r2SCAN meta-GGA predicts that palladium triphosphide (PdP3) (Im-3) has a vibrational Helmholtz free energy at 50 K of 49 meV per atom, a vibrational Helmholtz free energy at 100 K of 47 meV per atom, a vibrational Helmholtz free energy at 200 K of 36 meV per atom, a vibrational Helmholtz free energy at 298 K of 16 meV per atom, a vibrational Helmholtz free energy at 600 K of -86 meV per atom and a vibrational Helmholtz free energy at 1000 K of -278 meV per atom.

r2SCAN+U+rVV10 predicts that Br2 Cl5 Mn2 Rb3 (I4/mmm) has a vibrational Helmholtz free energy at 50 K of 20 meV per atom, a vibrational Helmholtz free energy at 100 K of 13 meV per atom, a vibrational Helmholtz free energy at 200 K of -14 meV per atom, a vibrational Helmholtz free energy at 298 K of -54 meV per atom, a vibrational Helmholtz free energy at 600 K of -219 meV per atom and a vibrational Helmholtz free energy at 1000 K of -498 meV per atom.